DFT results

Task: estimate the ωB97M-V//ωB97X-D3(BJ) result for the exchange reaction TaCl₅(g) + SiH₂I₂(g) → TaCl₄I(g) + SiH₂ClI(g) (remark: not checked against measurements).
Answer: ΔH_rxn at 298 K 1.6 kJ mol⁻¹, ΔG of reaction at 100 °C and 1 bar -3.5 kJ mol⁻¹, ΔG of reaction at 200 °C and 1 bar -4.9 kJ mol⁻¹, ΔG of reaction at 300 °C and 1 bar -6.2 kJ mol⁻¹ and ΔG of reaction at 400 °C and 1 bar -7.5 kJ mol⁻¹

Task: estimate the LAK on r2SCAN geometries result for an In atom (neighbours O at 2.10, 2.15, 2.17, 2.25, 2.27 and 2.54 Å; nearest metal Ga at 3.00 Å; 3.88 Å from the defect) at an O vacancy holding one H (charge 0; as H on metal; the missing O was bonded to 1 In, 1 Ga and 1 Zn; nearest metals Ga at 1.8 Å, Zn at 2.1 Å, In at 2.5 Å, Zn at 2.7 Å and Zn at 3.2 Å) in amorphous InGaZnO4 (remark: a learned potential made the glass; it may ionize in a larger cell; this form is never the stable one in HSE06).
Answer: atomic s spin population ρs in the PAW sphere 0.006 electrons, atomic p spin population (PAW sphere) 0.003 electrons and l = 2 spin population in the atom's PAW augmentation sphere 0.001 electrons

Task: estimate the r2SCAN ΔSCF on r2SCAN+rVV10 geometries result for an O atom (in C2H6AlO3; bonded to O and C; accepting an H bond from O) of the adsorbed product of the step O-AlMe2* + O3 → O-AlMe(CH2-OOOH)* (earlier: AlMe3 monomer binds at O-H and loses Me as CH4) on α-cristobalite SiO₂ (101) with silanol number αOH = 4.9 nm⁻² (single silanols) (adsorbate coverage of 0.61 per nm²) (remark: its lab check passed, but had no case like this; the product may have lower forms).
Answer: binding energy Eb of the oxygen 1s level with respect to the vacuum level of the surface without adsorbates (calibrated to one measured line) 539.16 eV, O 1s CLS relative to the substrate component 1.18 eV, initial-state O 1s chemical shift referenced to the substrate signal 1.59 eV and final-state (screening) contribution to the O 1s binding energy shift from the substrate line -0.41 eV

Q: What does r2SCAN-D4//ωB97X-D3(BJ) give for the gas-phase dissociative ionization e⁻ + TiCpBr → TiCp + Br⁺ + 2 e⁻ (remark: not checked against measurements; a ground state's spin is unsure)?
A: The thermodynamic threshold (T = 0 K) is 16.73 eV.

Q: What does RPBE//rev-vdW-DF2 give for cyclo[BBB] adsorbed on Mo(321) (remark: the same calculation in rev-vdW-DF2 missed its lab check)?
A: The formation energy ΔEf with respect to gaseous BH₃ and H₂ is -3.83 eV.

Task: estimate the RPBE at r2SCAN's lattice result for the fluorine-carbon pair (Fᵢ–C_Si) in c-Si (charge -1, Cs but nearly C2v symmetry, local vibrational mode: the highest of 3).
Answer: harmonic vibrational frequency (64-site supercell, single k-point) 638 1/cm

Task: estimate the PBE0-D3(BJ) result for the gas-phase reaction GeH2(NMe3) → GeH2 + NMe3 (remark: not checked against measurements).
Answer: enthalpy of bond dissociation at 298 K 120.4 kJ mol⁻¹ and reaction entropy at 298 K and 1 bar 151 J/(mol K)

Q: What does LAK on r2SCAN geometries give for an O atom (bonded to 3 In; 3.25 Å from the defect) at an O vacancy (charge 0; the missing O was bonded to 4 In; nearest metals In at 1.8 Å, In at 2.2 Å, In at 2.3 Å, In at 2.5 Å and In at 3.7 Å) in amorphous In-Ga-Zn-O (In:Ga:Zn = 5:1:3) (remark: such values missed their lab check; a learned potential made the glass)?
A: The ¹⁷O quadrupolar coupling constant C_Q is 4.10 MHz.

Q: What does r2SCAN + spin-orbit coupling + Boltzmann transport with a constant mean free path give for Y2CuGe6 (Amm2) (r2SCAN structure, axes b < a < c) (remark: not checked against measurements)?
A: The Δρ⊥/ρ0 (orbital, averaged over three axes, Bλ = 100 T·nm) is 3.1 %, the Δρ⊥/ρ0 (orbital, averaged over three axes, Bλ = 1000 T·nm) is 82 %, the ordinary (orbital) longitudinal magnetoresistance averaged over three axes at a field–mean-free-path product of 100 T nm is 1.1 % and the ordinary (orbital) longitudinal magnetoresistance averaged over three axes at a field–mean-free-path product of 1000 T nm is 16 %.

Q: What does ωB97X-D3(BJ) give for gaseous SnMe(NMe2)3⁺ (doublet, cation of: tris(dimethylamido)(methyl)tin)?
A: The widest N–Sn–N angle is 110 °.

Task: estimate the CCSD(T)//ωB97M-V result for the gas-phase reaction TaF4(OiPr) → TaHF4 + Me2CO (remark: not checked against measurements; the saddle lies below the separated products).
Answer: single-step barrier height in enthalpy at 298 K 169.4 kJ mol⁻¹

Task: estimate the harmonic transition-state theory on rev-vdW-DF2 result for CH₃C* → CH₃* + C* on Pt(111) (remark: this method missed its lab check on barriers).
Answer: log10(kf/s⁻¹) at 200 °C -5.5, log10(kf/s⁻¹) at 300 °C -2.3, log10(kf/s⁻¹) at 400 °C 0.1 and log10 of the reverse rate constant in s⁻¹ at 300 °C, per site at unit coverages 4.4

Q: What does r2SCAN+rVV10 give for Pca2₁ Hf₀.₅Zr₀.₅O₂ with 3.12% Be on cation sites, compensated by vacancies on 1.56% of O sites (film orientation (111), biaxial strain +2%, alloy model: one Zr₁₆Hf₁₅BeO₆₃ SQS, domain state: single, tensor axes: 1 = long axis, 3 = P direction from the fluorite reference) (remark: not checked against measurements)?
A: The stress-form piezoelectric constant (e33) is -1.09 C/m2, the stress-form piezoelectric constant (e31) is -1.75 C/m2, the stress-form piezoelectric constant (e32) is -1.56 C/m2, the stress-form piezoelectric constant (e15) is -0.12 C/m2 and the stress-form piezoelectric constant (e24) is 0.88 C/m2.

Task: estimate the optB88-vdW//rev-vdW-DF2 result for CH₂C(C)CH₂_ads → CH₂C(C)CH_ads + H_ads on aluminum-terminated RuAl(100) (remark: not checked against measurements).
Answer: ΔEr (each adsorbed species calculated separately) 1.45 eV

Task: estimate the DFT-r2SCAN result for Gd,F-codoped polar orthorhombic HfO₂ (Pca2₁) with Gd on 3.12% of cation sites and F on 1.56% of anion sites (cell and ions relaxed to zero stress, single Hf₃₁GdO₆₃F SQS cell) (remark: not checked against measurements).
Answer: arithmetic mean of the Voigt and Reuss bulk moduli 218 GPa and Hill-averaged shear modulus 115 GPa

Q: What does LC-ωPBE-D3(BJ)/SMD//B3LYP-D4 with no outer waters and a literature proton hydration energy give for the loss of H⁺ from the C₂H₆NO₂⁺ cation to give neutral C₂H₅NO₂ in water (ligand, in any protonation state: glycinate) (remark: the same calculation in ωB97M-V/SMD missed its lab check; the method's mean absolute error on like measurements is 3.8 log units)?
A: The −log₁₀ Ka (T = 25 °C) is 3.7.